Task: estimate the rev-vdW-DF2//r²SCAN+rVV10 result for the reaction OH(surface) + 1/2 F2(g) → F(surface) + 1/2 O2(g) + 1/2 H2(g) on β-Si3N4(0001) with 6.0 OH per nm² and 6.0 NH per nm², after exchanging 4.0 OH per nm² for F (surface area of 1.50 nm² per cell) (remark: not checked against measurements; the starting surface has a lower form).
Answer: integral reaction energy at this coverage, averaged from zero coverage -0.64 eV

Q: What does rev-vdW-DF2//r²SCAN+rVV10 give for the reaction H(g) → H(surface) on H-covered Al(110) at a coverage of 4.4 H atoms/nm², starting from the clean surface (surface area of 0.90 nm² per cell) (remark: r2SCAN+rVV10 missed its lab check; a rebuilt layer, which a real surface needn't reach)?
A: The integral reaction energy at this coverage, averaged from zero coverage is -2.40 eV.

Task: estimate the rev-vdW-DF2//r²SCAN+rVV10 result for the reaction O(surface) + 1/2 S2(g) → S(surface) + 1/2 O2(g) on initially bare bixbyite In2O3(111), after replacing 10.1 O per nm² by S (surface area of 1.78 nm² per cell) (remark: not checked against measurements; a rebuilt layer, which a real surface needn't reach).
Answer: integral reaction energy at this coverage, averaged from zero coverage 1.04 eV

Q: What does HSE06//r²SCAN+rVV10 give for the reaction HF(g) → HF(surface, split or whole) on rearranged form of amorphous SiO2 with OH, after adsorbing 4.1 HF per nm² (1.45 nm² cell) (remark: not checked against measurements; a rebuilt layer, which a real surface needn't reach; one patch of a glass that a learned potential made)?
A: The integral reaction energy at this coverage, averaged from zero coverage is -0.84 eV and the average reaction energy from 2.8 per nm² to this coverage is -0.86 eV.